{"compound": "Sn(110)/hexagonal MoS₂(0001) stack", "method": "r²SCAN+rVV10", "minimum interfacial distance [Å]": 3.24, "interface dipole potential [eV]": -0.405}